First-principles data

We ran HSE06 on NbNi2 (space group Cmcm, #63) (remark: doubtful) and found that its θD from elastic constants is 430.3 K.
When MoPd3 (space group I4/mmm, #139) is calculated with HSE06, the θD from elastic constants is 393.9 K.
When ZrGe2O6 (space group Cm, #8) is calculated with PBEsol, the θD from elastic constants is 592.5 K.
When Cd3Mg3S4Se2 (space group P3m1, #156) is calculated with PBEsol, the θD from elastic constants is 235.5 K.
When YInN2 (space group I41/amd, #141) is calculated with PBEsol, the θD from elastic constants is 514.5 K.
When AgAlSn (space group F-43m, #216) is calculated with PBEsol, the θD from elastic constants is 176.8 K.
We ran PBEsol on Pt8AgAu (space group P2/m, #10) and found that its θD from elastic constants is 239.0 K.
We ran PBEsol on TaWRu4 (space group Cmmm) and found that its θD from elastic constants is 299.3 K.